{"compound": "aluminum nitride (AlN)", "system": "biaxially strained by +2% in the (0001) plane, cell otherwise fixed", "method": "GGA-PBEsol", "elastic strain energy [meV per atom]": 12.73, "average in-plane stress (σ_xx + σ_yy)/2 (tensile > 0) [GPa]": 9.511}
{"compound": "Sn4Ge3Si5", "space_group": "Cm", "system": "+2% biaxial strain in the (100) plane", "method": "SevenNet-l3i5 (machine-learned potential)", "elastic strain energy [meV per atom]": 5.522, "average in-plane stress (σ_xx + σ_yy)/2 (tensile > 0) [GPa]": 1.597}